With rev-vdW-DF2, we obtain for the Ir(hfac)(CO)2* → Ir(hfac)(CO)* + CO* step on an iridium(211) surface precovered with 4.4 aluminum atoms per nm² (1.82 nm² cell, hfac: hexafluoroacetylacetonate) a Ir-C distance in the transition state (breaking bond) of 3.05 Å, a magnitude of the transition state's imaginary frequency (rigid slab) of 160 cm-1, a net Bader charge on the adsorbate in the transition state of -2.34 e and a zero-point correction to the forward barrier of -0.03 eV.